Simulation summary

LaIrGa₂Ge (I4mm) by r2SCAN → energy of formation -0.80 eV per atom
CaSc2O4 (Pnma) by r2SCAN → energy of formation -3.69 eV per atom